scalar-relativistic CCSD(T) gives an isolated pair of neutral S and Mn atoms (lowest electronic state found, relative to the separate atoms) (remark: not checked against measurements) an interaction energy ΔE_int at 0.5 Å of 815.5 eV, an interaction energy ΔE_int at 0.6 Å of 476.8 eV, an interaction energy ΔE_int at 0.7 Å of 286.2 eV, an interaction energy ΔE_int at 0.8 Å of 167.2 eV, an interaction energy ΔE_int at 0.9 Å of 99.52 eV and an interaction energy ΔE_int at 1 Å of 62.12 eV. scalar-relativistic CCSD(T) predicts that a single gas-phase pair of neutral Nb and In atoms (lowest electronic state found, relative to the separate atoms) (remark: not checked against measurements; less sure, as one determinant describes the pair poorly) has an interaction energy ΔE_int at 1.8 Å of 8.821 eV. scalar-relativistic r²SCAN predicts that a single gas-phase pair of neutral Fe and W atoms (lowest electronic state found, relative to the separate atoms) (remark: not checked against measurements) has an interaction energy ΔE_int at 0.7 Å of 685.0 eV, an interaction energy ΔE_int at 0.8 Å of 377.9 eV and an interaction energy ΔE_int at 0.9 Å of 214.4 eV. scalar-relativistic r²SCAN gives a single gas-phase pair of neutral Sr and Cs atoms (lowest electronic state found, relative to the separate atoms) (remark: not checked against measurements) an interaction energy ΔE_int at 3.75 Å of 0.216 eV, an interaction energy ΔE_int at 4 Å of 0.011 eV and an interaction energy ΔE_int at 4.4 Å of -0.172 eV. scalar-relativistic ωB97M-V predicts that a single gas-phase pair of neutral Kr and Te atoms (lowest electronic state found, relative to the separate atoms) (remark: not checked against measurements) has an interaction energy ΔE_int at 1.3 Å of 75.66 eV, an interaction energy ΔE_int at 1.4 Å of 52.31 eV, an interaction energy ΔE_int at 1.5 Å of 36.03 eV, an interaction energy ΔE_int at 1.6 Å of 24.73 eV, an interaction energy ΔE_int at 1.8 Å of 11.57 eV and an interaction energy ΔE_int at 2 Å of 5.436 eV. scalar-relativistic MP2 gives an isolated pair of neutral N and Ba atoms (lowest electronic state found, relative to the separate atoms) (remark: not checked against measurements; less sure, as one determinant describes the pair poorly) an interaction energy ΔE_int at 0.3 Å of 2917.6 eV. scalar-relativistic r²SCAN gives a single gas-phase pair of neutral In and Ir atoms (lowest electronic state found, relative to the separate atoms) (remark: not checked against measurements) an interaction energy ΔE_int at 0.9 Å of 462.7 eV and an interaction energy ΔE_int at 1 Å of 291.8 eV. scalar-relativistic r²SCAN predicts that a single gas-phase pair of neutral Mg and Ni atoms (lowest electronic state found, relative to the separate atoms) (remark: not checked against measurements) has an interaction energy ΔE_int at 1 Å of 51.00 eV, an interaction energy ΔE_int at 1.1 Å of 31.14 eV, an interaction energy ΔE_int at 1.2 Å of 19.41 eV, an interaction energy ΔE_int at 1.3 Å of 12.29 eV, an interaction energy ΔE_int at 1.4 Å of 7.811 eV and an interaction energy ΔE_int at 1.5 Å of 4.915 eV. scalar-relativistic PBE0 predicts that a single gas-phase pair of neutral Pd and Cd atoms (lowest electronic state found, relative to the separate atoms) (remark: not checked against measurements) has an interaction energy ΔE_int at 1.4 Å of 44.29 eV, an interaction energy ΔE_int at 1.5 Å of 28.40 eV, an interaction energy ΔE_int at 1.6 Å of 17.85 eV, an interaction energy ΔE_int at 1.8 Å of 6.393 eV, an interaction energy ΔE_int at 2 Å of 1.609 eV and an interaction energy ΔE_int at 2.2 Å of -0.251 eV. scalar-relativistic CCSD(T) predicts that an isolated pair of neutral V and As atoms (lowest electronic state found, relative to the separate atoms) (remark: not checked against measurements) has an interaction energy ΔE_int at 2 Å of -1.713 eV. scalar-relativistic ωB97M-V predicts that an isolated pair of neutral Na and As atoms (lowest electronic state found, relative to the separate atoms) (remark: not checked against measurements) has an interaction energy ΔE_int at 1.8 Å of 2.974 eV, an interaction energy ΔE_int at 2 Å of 0.894 eV, an interaction energy ΔE_int at 2.2 Å of -0.431 eV and an interaction energy ΔE_int at 2.4 Å of -1.062 eV. scalar-relativistic LDA predicts that an isolated pair of neutral O and K atoms (lowest electronic state found, relative to the separate atoms) (remark: not checked against measurements) has an interaction energy ΔE_int at 1.4 Å of 1.188 eV, an interaction energy ΔE_int at 1.5 Å of -0.523 eV, an interaction energy ΔE_int at 1.6 Å of -1.751 eV and an interaction energy ΔE_int at 1.8 Å of -3.141 eV.